Calculated properties

Formula	Symmetry	Method	avg. distance from W to its 12 NNs [Å]
Zr3Ru2WSi3	Amm2, no. 38	PBE	2.857